Calculations on zirconium replacing hafnium (Zr_{Hf}) in tetragonal C2HfN3Ti4 (No. 107) (on 1 of 5 sublattice sites) with r²SCAN yield a density of states within about 0.4 eV of the Fermi energy of 0.312 states/eV per atom.
Calculations on tetragonal B2GaRh5Sc2 (No. 127) with r²SCAN yield a density of states within about 0.4 eV of the Fermi energy of 0.285 states/eV per atom.